Computed values

| formula | space group | system | method | result |
|---|---|---|---|---|
| Na$_{3}$SnB$_{12}$Cl$_{15}$ | R3 | temperature: 300 | Boltzmann equation in PET-MAD, on a structure that the potential relaxed and DFT didn't | average phonon linewidth-to-frequency ratio at 300 K from the Boltzmann transport equation with a machine-learned interatomic potential 15.10 % |
| MgFe2As2 | P2/c | - | DFT (r2SCAN) | total magnetic moment per atom 0.0 Bohr magnetons per atom |